DFT results

gaseous As(O)H2, name: dihydridooxoarsenic / ωB97M-V//ωB97X-D3(BJ) (remark: spin-contaminated) / energy of the relaxed cation relative to the cation at the neutral geometry -1.01 eV